DFT results

[HSE06 on r2SCAN geometries] cubic BN (F-43m) with a 3.12% Cd fraction on the B sublattice (2.7×10²¹ cm⁻³), periodic array of neutral dopants, at the undoped r2SCAN lattice, no spin-orbit coupling (remark: not checked against measurements; the valence band edge is ill-defined): calculated lowest minority-spin in-gap impurity band centre, E − E_VBM = 0.51 eV, calculated lower band edge of the lowest impurity band in the minority-spin channel inside the gap, above the valence-band top = 0.28 eV, calculated E_top − E_VBM of the lowest minority-spin in-gap impurity band = 1.10 eV, occupancy of the lowest minority-spin impurity band in the band gap = 96 %, share on Cd of the lowest minority-spin impurity band in the gap = 24 %, fraction of the lowest minority-spin in-gap impurity band localized on the neighbors of Cd = 47 %
[HSE06 on r2SCAN geometries] hexagonal SiC (4H, P6₃mc) containing 7.6×10²⁰ Be atoms/cm³ in place of 1.56% of the C atoms, periodic array of neutral dopants, site beside 4 Si (quasi-cubic), at the undoped r2SCAN lattice, site symmetry 3m, no spin-orbit coupling (remark: not checked against measurements; another form is close in energy, and other methods may prefer it; the valence band edge is ill-defined): calculated lowest minority-spin in-gap impurity band centre, E − E_VBM = 0.82 eV, calculated lower band edge of the lowest impurity band in the minority-spin channel inside the gap, above the valence-band top = 0.79 eV, calculated E_top − E_VBM of the lowest minority-spin in-gap impurity band = 0.96 eV, occupancy of the lowest minority-spin impurity band in the band gap = 100 %, share on Be of the lowest minority-spin impurity band in the gap = 28 %, fraction of the lowest minority-spin in-gap impurity band localized on the neighbors of Be = 29 %
[LAK on r2SCAN geometries] InAlP2 (P-4m2) with C on 3.12% of the In sites (3.4×10²⁰ cm⁻³), ordered alloy, periodic array of neutral dopants, at the undoped r2SCAN lattice, site symmetry m, no spin-orbit coupling (remark: not checked against measurements; another form is close in energy, and other methods may prefer it): calculated lowest minority-spin in-gap impurity band centre, E − E_VBM = 1.61 eV, calculated lower band edge of the lowest impurity band in the minority-spin channel inside the gap, above the valence-band top = 1.52 eV, calculated E_top − E_VBM of the lowest minority-spin in-gap impurity band = 1.64 eV, occupancy of the lowest minority-spin impurity band in the band gap = 0.0 %, share on C of the lowest minority-spin impurity band in the gap = 37 %, fraction of the lowest minority-spin in-gap impurity band localized on the neighbors of C = 20 %
[LAK on r2SCAN geometries] 4H polytype of SiC (P6₃mc) with beryllium substituted for 6.25% of its carbon atoms (3.0×10²¹ dopants per cm³), periodic array of neutral dopants, site beside 4 Si (quasi-cubic), at the undoped r2SCAN lattice, site symmetry 3m, no spin-orbit coupling (remark: not checked against measurements; another form is close in energy, and other methods may prefer it; the valence band edge is ill-defined): calculated lowest minority-spin in-gap impurity band centre, E − E_VBM = 0.23 eV, calculated lower band edge of the lowest impurity band in the minority-spin channel inside the gap, above the valence-band top = -0.58 eV, calculated E_top − E_VBM of the lowest minority-spin in-gap impurity band = 0.96 eV, occupancy of the lowest minority-spin impurity band in the band gap = 100 %, share on Be of the lowest minority-spin impurity band in the gap = 26 %, fraction of the lowest minority-spin in-gap impurity band localized on the neighbors of Be = 35 %
[LAK on r2SCAN geometries] 4H polytype of SiC (P6₃mc) with cadmium substituted for 2.78% of its carbon atoms (1.3×10²¹ dopants per cm³), periodic array of neutral dopants, site beside 4 Si (hexagonal), at the undoped r2SCAN lattice, site symmetry 3m, no spin-orbit coupling (remark: not checked against measurements; another form is close in energy, and other methods may prefer it): calculated lowest minority-spin in-gap impurity band centre, E − E_VBM = 1.83 eV, calculated lower band edge of the lowest impurity band in the minority-spin channel inside the gap, above the valence-band top = 1.69 eV, calculated E_top − E_VBM of the lowest minority-spin in-gap impurity band = 1.88 eV, occupancy of the lowest minority-spin impurity band in the band gap = 100 %, share on Cd of the lowest minority-spin impurity band in the gap = 30 %, fraction of the lowest minority-spin in-gap impurity band localized on the neighbors of Cd = 30 %
[TASK on r2SCAN geometries] 4H-SiC (P63mc) with Cd on 6.25% of the Si sites (3.0×10²¹ cm⁻³), periodic array of neutral dopants, site beside 4 C (hexagonal), at the undoped r2SCAN lattice, site symmetry 3m, no spin-orbit coupling (remark: not checked against measurements; another form is close in energy, and other methods may prefer it; the valence band edge is ill-defined): calculated lowest minority-spin in-gap impurity band centre, E − E_VBM = 0.37 eV, calculated lower band edge of the lowest impurity band in the minority-spin channel inside the gap, above the valence-band top = 0.02 eV, calculated E_top − E_VBM of the lowest minority-spin in-gap impurity band = 1.21 eV, occupancy of the lowest minority-spin impurity band in the band gap = 79 %, share on Cd of the lowest minority-spin impurity band in the gap = 21 %, fraction of the lowest minority-spin in-gap impurity band localized on the neighbors of Cd = 45 %